Computed values

Calculations on the band of the rock of CH3 bonded to In (the higher in wavenumber of 2 such; 2 modes per cell) at the reacting site after the step Hf-O-H* + InMe3 → Hf-O-InMe2* + CH4 (earlier: HfCl4 binds at O-H and loses Cl as HCl, then H2O replaces the grafted group's Cl with OH, releasing HCl (three times)) on α-cristobalite SiO2(101) with 4.9 single silanols per nm² (1.6 nm² cell) with rev-vdW-DF2 (remark: such values missed their lab check in r2SCAN+rVV10; the product may have lower forms) yield a harmonic wavenumber (intensity-weighted mean) of 725 cm-1.